Q: What does PBEsol on rescaled r2SCAN geometries give for the bound S–vacancy pair, with the vacancy on the Mo site, in Mo3Si (Pm-3n) (S next to 6 Mo and 3 Si, including the vacancy's formation, S taken from S2 gas, removed Mo referred to the pure element) (remark: not checked against measurements)?
A: The solution energy (without zero-point energy) is 0.97 eV and the solution energy (with zero-point energy from r2SCAN) is 1.00 eV.

Q: What does RPBE on rescaled rev-vdW-DF2 geometries give for Nb in place of one Ti atom 0.8 Å below the Si/Ti-terminated TiSi(210) surface (axes b < c < a) (remark: the same calculation in rev-vdW-DF2 missed its lab check on pure metals)?
A: The substitution energy (Nb taken from solid Nb, Ti returned to solid Ti) is 0.13 eV and the segregation energy (from the like site 5.1 Å deep, negative if this site is favored) is -0.06 eV.

Q: What does HSE06 on r2SCAN geometries give for an O atom (bonded to 2 In and 1 Ga; 3.11 Å from the defect) at interstitial H (charge -1; as a hydroxyl; nearest metals In at 2.6 Å, Ga at 2.7 Å, In at 2.8 Å, Ga at 2.8 Å and In at 2.8 Å) in In-Ga-Zn oxide (amorphous, 2:2:1 metal atomic ratio) (remark: such values missed their lab check; a learned potential made the glass; metals trap two of the electrons, and in HSE06 such forms are almost never as stable as charge +1; includes a lasting rearrangement of the glass)?
A: The quadrupole coupling C_Q of ¹⁷O is 4.82 MHz.

Q: What does HSE06-D3(BJ)//r2SCAN+rVV10 give for the reaction WF6 → WF5* + F* (dissociative adsorption) on bare amorphous InGaZnO4 (1.16 nm² cell) (remark: one patch of a glass that a learned potential made; other bonds change too)?
A: The theoretical gap of the thin slab with its surface states (at the transition state) is 3.01 eV.

Q: What does rev-vdW-DF2 give for an ordered monolayer of the sulfonic acid C4H10O3S (R-SO3H → RSO3* + H*, R = butyl, H* on a surface anion) on adsorbate-free RuO2(110) (3.4 molecules per nm², 2 per cell) (remark: this kind of calculation missed its lab check; r2SCAN+rVV10's magnetism here may be an artefact; without spin, though the layer may be magnetic)?
A: The monolayer thickness (from the uncoated surface's top atom to the molecules', not counting H) is 5.6 Å.

Q: What does r2SCAN meta-GGA give for Os migration by the vacancy mechanism in HfC (Fm-3m) (on C's site, paired with a vacancy of C)?
A: The Bader charge of Os (in the lowest state) is -1.69 e, the magnetic moment of Os (in the lowest state) is 0 μB, the relaxation volume (in the lowest state) is 17.4 Å³, the shortest Os-Hf distance (in the lowest state) is 2.39 Å and the shortest Os-C distance (in the lowest state) is 2.76 Å.

Q: What does PBEsol ΔSCF on r2SCAN+rVV10 geometries give for a surface Co atom (bonded to 7 Si, and to W of the adsorbate; 0.7 Å below the adsorbate-free surface's top heavy atom) beside intact adsorbed WOCl4 on CoSi2(111) (bare, Si-Co-Si termination) (coverage 0.91 per nm²) (remark: its lab check passed, but had no case like this; partly dissociated, with a bond stretched by over 18%; its calibration, in a metal, may not carry over; at best metastable, as a reacted form is lower)?
A: The core-level Co 2p3/2 binding energy (from the Fermi level, calibrated to one measured line) is 778.58 eV.

Task: estimate the LAK on r2SCAN geometries result for rutile GeO2 (P42/mnm) with Mo on 6.25% of the Ge sites (2.2×10²¹ cm⁻³) (periodic array of neutral dopants, at the undoped r2SCAN lattice, no spin-orbit coupling) (remark: not checked against measurements).
Answer: theoretical mean energy of the lowest majority-spin impurity band in the gap (above the valence band edge) 0.96 eV, theoretical bottom of the lowest majority-spin impurity band in the gap (above the valence band edge) 0.85 eV, theoretical top of the lowest majority-spin impurity band in the gap (above the valence band edge) 1.03 eV, filling of the lowest majority-spin impurity band in the gap 100 %, share on Mo of the lowest majority-spin impurity band in the gap 79 % and share on Mo's neighbors of the lowest majority-spin impurity band in the gap 7 %

Task: estimate the r2SCAN meta-GGA result for vacancy-assisted sodium migration in Al (Fm-3m) (on Al's site, paired with a vacancy of Al) (remark: not checked against measurements).
Answer: migration barrier (in all three dimensions) 0.73 eV, top of the highest hop in which the guest moves (above the lowest guest-vacancy pair) 0.23 eV and solute-vacancy binding energy (positive if they attract) 0.14 eV

Q: What does HSE06+D3(BJ)//r2SCAN+rVV10 give for a single Mn adatom on bare wurtzite ZnO(10-10) (unreacted with the surface) (remark: the same calculation in r2SCAN+rVV10 missed its lab check; the intact adatom is only metastable)?
A: The binding energy against the free atom (positive if bound) is 1.96 eV.

Task: estimate the RPBE result for a magnesium adatom on tungsten (110) (remark: the same calculation in r2SCAN+rVV10 missed its lab check on barriers).
Answer: hopping diffusion barrier in the easiest direction 0.223 eV

Task: estimate the RPBE-D3//r2SCAN+rVV10 result for W(NtBu)2(NMe2)2 adsorbed on a free monolayer of MoS2, with one top S in 16 missing (coverage 0.72 per nm², intact) (remark: not checked against measurements; the gap nearly closes, so it's sensitive to the cell and method).
Answer: adsorption energy (negative if bound) -1.01 eV

Task: estimate the PBEsol ΔSCF on r2SCAN+rVV10 geometries result for an F atom (bonded to 3 Co of the surface) of the adsorbed product of the step WF6 → WF5* + F* on adsorbate-free Co(0001) (coverage 1.19 per nm²) (remark: its lab check passed, but had no case like this; the product may have lower forms).
Answer: core-level F 1s binding energy (from the Fermi level, calibrated to one measured line) 683.85 eV

Q: What does B2GP-PLYP-D3(BJ)//ωB97X-D3(BJ) give for the gas-phase dissociative ionization e⁻ + TaCl4(hfac) → TaCl3(hfac) + Cl⁺ + 2 e⁻ (hfac: hexafluoroacetylacetonato) (remark: not checked against measurements)?
A: The thermochemical threshold energy at 0 K is 16.28 eV.

Task: estimate the rev-vdW-DF2 result for the transition state for diffusion of O into the Ni-terminated δ-Ni2Si(100) surface (axes b < a < c, 1.9 O atoms/nm², between its most stable site on the surface and that up to 2.15 Å deep).
Answer: largest displacement of a host atom 0.42 Å and strain energy of the host lattice 0.78 eV

Q: What does DD-PBE0 on HSE06 geometries give for Al on Y's site next to Al on Y's site in cubic Y2O3 (Ia-3) (charge +1, spin 1/2, on the Y site with 6 O at a mean 2.28 Å and the Y site with 6 O at a mean 2.28 Å, about C1 symmetry, nucleus: O with 1 Al at 1.97 Å and 2 Y at 2.50 to 2.52 Å, with the most spin) (remark: a lower, rearranged state exists)?
A: The isotropic ¹⁷O hyperfine coupling a is -49.9 MHz, the axial ¹⁷O hyperfine coupling b (A∥ = a + 2b) is -126 MHz, the quadrupole coupling eQVzz/h of ¹⁷O is -13.9 MHz and the net spin on the atom (in its Voronoi cell) is 0.847 electrons.

Task: estimate the r2SCAN on r2SCAN+rVV10 geometries result for a Cl atom (bonded to Al) of intact adsorbed AlCl3 on pristine GaN (10-10) facet (coverage 1.01 per nm²) (remark: at best metastable, as a reacted form is lower).
Answer: Bader charge of Cl (ground state) -0.80 e, Bader charge of Cl (with the core hole, counting its charge) 0.00 e and adsorbate's gain of Bader electrons with the core hole (which overstates the charge transfer) 0.19

Q: What does DFT (PBEsol) give for a cobalt adatom on gold (100) (remark: the same calculation in r2SCAN+rVV10 missed its lab check on metal adatoms)?
A: The adsorption energy from the free atom (negative if bound) is -4.021 eV.

Task: estimate the ωB97M-V//r2SCAN+rVV10 result for MeOH adsorbed on bare amorphous Al2O3 (coverage 0.90 per nm², intact) (remark: not checked against measurements; one small patch, and a learned potential made the glass; at best metastable, as a reacted form is lower in r2SCAN+rVV10).
Answer: adsorption energy (negative if bound) -1.50 eV

Q: What does DFT (PBEsol) give for isolated Sb(ads) at step B (triangular microfacet) of Hf(0001) (remark: the same calculation in r2SCAN+rVV10 missed its lab check on barriers)?
A: The hopping barrier on the upper terrace is 0.097 eV, the hopping barrier along the step's foot is 0.401 eV, the barrier for descending the step by a hop, from its upper edge is 0.698 eV, the Ehrlich-Schwoebel barrier by a hop (descent saddle less terrace saddle) is 0.679 eV, the barrier for descending the step by exchange, from its upper edge is 0.089 eV and the Ehrlich-Schwoebel barrier by exchange (descent saddle less terrace saddle) is 0.070 eV.

Task: estimate the RPBE//rev-vdW-DF2 result for HCOO(ads) on C2H5-precovered Ru(10-15) with a C2H5 areal density of 5.9 × 10^14 cm⁻² (1.35 nm² cell) (remark: the same calculation in rev-vdW-DF2 missed its lab check on clean surfaces; the layer rearranges into a higher form than its reference, and a lower one may exist; the layer has a lower arrangement that the search missed; the search may have missed a lower arrangement of the layer).
Answer: formation energy (against H2O(g), CH4(g) and H2(g)) 2.61 eV and change in adsorption energy from the clean surface (positive if weaker) 1.81 eV

Task: estimate the PBEsol ΔSCF on r2SCAN+rVV10 geometries result for a Si atom (in H5Si2; bonded to 2 H and Si, and to O of the surface) of reacted Si2H6 (split into H5Si2 (on O) and H (on Ga)) on bare β-Ga2O3(010) (coverage 0.73 per nm²) (remark: not checked against measurements; the surface is metastable, as it has a lower form; other products may be lower).
Answer: core-level Si 2p3/2 binding-energy shift (relative to Si bonded to 3 H and Si in gaseous Si2H6) 0.43 eV

Task: estimate the HSE06 hybrid DFT result for interstitial H near the interface of GeO2 on Ge(111) (2.9 Å into the Ge from interface 1, bonded to 1 Ge at charge +1, bonded to 1 Ge at charge -1) (remark: one site in one model; this method missed its lab check).
Answer: isotropic Ge-73 hyperfine coupling of the atom with the most spin (charge state 0) -95.5 MHz

Task: estimate the r2SCAN+rVV10 + transition-state theory with a kT/h prefactor result for a Si dangling bond (backed by two C and one O) near the interface of SiO2 on 3C-SiC(001) (0.8 Å into the 3C-SiC from interface 1, total charge 0, reaction: Si• + HF → Si-F + H) (remark: one path at one site in one model; the released atom ends up bonded, not free; not checked against measurements).
Answer: log10 of the zero-point-corrected forward rate per second (at 125 °C) -4.9 and log10 of the zero-point-corrected forward rate per second (at 400 °C) 2.6